DFT results

Ba2Ni2Zn (Immm) was studied in DFT (r2SCAN), where its 400–700 nm absorption cross section per volume of a sphere in water in the small-particle limit equals 20 μm²/μm³ and its 700–1350 nm absorption cross section per volume of a sphere in water in the small-particle limit equals 6.5 μm²/μm³.